Calculated properties

Formula & Space group & Case & Functional & Remark & Result & lab value \\
\hline
CdSnGeS4 & I-4 & - & r2SCAN+rVV10 & without LO-TO splitting & top zone-centre optical mode 389 cm-1 & - \\
La2InSiH3 & Amm2 & - & r2SCAN meta-GGA & - & net magnetic moment μ 0.00 Bohr magnetons per atom & - \\
Cu$_2$NaS$_2$ & R$\bar{3}$m, No. 166 & - & r2SCAN meta-GGA & - & net magnetic moment μ 0.00 Bohr magnetons per atom & - \\
MnNaSb & P4/nmm, No. 129 & transition: Néel & r2SCAN+rVV10 fit to orders, Monte Carlo & - & Néel temperature T$_N$ from a fit to the energies of magnetic orderings 397 K & Néel temperature 380 K (PbFCl type) \\
V$_2$NaS$_4$ & C2/m, No. 12 & - & DFT (PBEsol) & the magnetic order is undecided & net magnetic moment μ 0.00 Bohr magnetons per atom & - \\
KSbSe2 & C2/c & - & r2SCAN+rVV10 & without LO-TO splitting & top zone-centre optical mode 219 cm-1 & - \\
α-MgH$_2$(101) surface & P4$_2$/mnm, No. 136 & - & r2SCAN meta-GGA & - & surface energy σ 0.68 J m-2 & - \\
In$_4$ZnSeS$_4$ & R3m, No. 160 & - & r2SCAN+rVV10 & - & conduction-band density of states effective mass 0.18 m_0; minimum directional electron effective mass 0.17 m_0; heaviest principal electron mass 0.23 m_0; energy separation to the next conduction band at the CBM 1.04 eV; DOS effective mass m$_d$* for holes 1.55 m_0; hole effective mass in the lightest direction 0.45 m_0 & - \\
TlGeSbTe$_3$ & P3m1, No. 156 & - & r2SCAN+rVV10 & - & static ε$_r$ 205.4 & - \\
La$_2$GeI$_2$ & P$\bar{3}$m1, No. 164 & - & r2SCAN+rVV10 & - & density ρ 5.33 g/cm3; cohesive energy (E$_{coh}$) 4.57 eV atom⁻¹ & - \\
CsCl-type BiTh & - & - & isotropic Eliashberg theory in PBEsol & - & isotropic Migdal–Eliashberg critical temperature 3.2 K & - \\
In$_2$GeSiO$_6$ & C2, No. 5 & - & a calculation of effective masses (r2SCAN on HSE06's structure, without spin-orbit coupling) & - & hole effective mass in the lightest direction 2.40 m_0; m$_h$* along the heaviest direction 6.21 m_0; energy separation to the next band at the valence band maximum 1.54 eV; smallest vertical gap to the next band up among states near the conduction band edge 0.67 eV; minimum energy spacing between the highest and second-highest valence bands near the band edge 0.22 eV; absolute CBM offset between spin channels 0.00 eV & - \\
BaAgBi & P63/mmc & - & r2SCAN+rVV10 & - & density ρ 7.69 g/cm3; decomposition energy ΔE$_d$ (compound minus competing phases) -53 meV per atom; cohesive energy (E$_{coh}$) 3.44 eV atom⁻¹; D(E$_F$) 0.00 per eV per atom & - \\
ZnBeZr & P6$_3$mc, No. 186 & - & anisotropic Eliashberg theory in PBEsol & - & T$_c$ obtained by solving the anisotropic Eliashberg equations 0.0 K & - \\
NiMoP$_2$ & P6$_3$/mmc, No. 194 & - & PBEsol, from the Fermi surface & - & ⟨ħω_p⟩ 3.59 eV & - \\
Ta$_3$InCa$_2$O$_{10}$ & P4/mmm, No. 123 & - & r2SCAN meta-GGA & - & electronic contribution to the dielectric constant from r2SCAN 4.49 & - \\